Simulation summary

crystal & symmetry & method & result \\
\hline
Rb2UBrCl6 & P1 & r2SCAN+U & heat of formation -1.96 eV atom⁻¹ \\
NaLiSn$_2$Br$_6$ & R3, rhombohedral & r2SCAN+rVV10 & size of the Li NMR quadrupolar coupling C$_Q$ 0.020 MHz; frequency of the uppermost Li NQR line 0.010 MHz \\